Calculated properties

MgPtNiAl in F-43m, (110)-oriented surface, 17.0 Å thick layer; r2SCAN-L (remark: doubtful: it includes the strain energy of another functional's geometry); γ_surf 1.23 J/m^2